Computed values

crystal, symmetry, theory, electron density of states mass [m_e], effective density of conduction states at 300 K [per cm³], distance to the next conduction band [eV], hole mass [m_e], hole density of states mass [m_e], effective density of valence states at 300 K [per cm³]
tetragonal NaPb2AcSe4, "I4/mmm, no. 139", r2SCAN+rVV10, 0.36, 5.3e+18, 0.28, 0.18, 0.28, 3.7e+18